First-principles data

Nb$_{2}$BiTaLi$_{4}$O$_{12}$ (space group R3), ε_[0001] = +1.5%, uniaxial by r²SCAN+D3(BJ) -> harmonic mean of the directional hole effective masses 2.126 m₀, E$_{strain}$ 1.592 meV atom⁻¹, uniaxial stress (+ tensile, − compressive) 3.216 GPa
Sn$_{2}$HfS$_{3}$Se$_{3}$ (space group Cm) by r²SCAN+rVV10 -> harmonic mean of the directional hole effective masses 0.507 m₀
barium aluminum tantalate (space group P4/mmm) by SCAN -> harmonic mean of the directional hole effective masses 1.468 m₀
BiRbSe$_{2}$ (space group R$\bar{3}$m) by PBE+D3(BJ) (remark: doubtful) -> harmonic mean of the directional hole effective masses 0.811 m₀
In2Ga3Al3N8 (space group Pm) by PBE -> harmonic mean of the directional hole effective masses 0.613 m₀
orthorhombic perovskite barium lead oxide, ε_[100] = +1%, uniaxial by r2SCAN (remark: doubtful: two programs disagree under PBEsol) -> harmonic mean of the directional hole effective masses 0.629 m₀
Mg$_{3}$Cd$_{3}$SeTe$_{5}$ (space group Cm) by revPBE -> harmonic mean of the directional hole effective masses 0.283 m₀
W2Se3Te (space group Imm2), Imm2 order with 36% unlike pairs by rVV10 (remark: doubtful) -> harmonic mean of the directional hole effective masses 0.626 m₀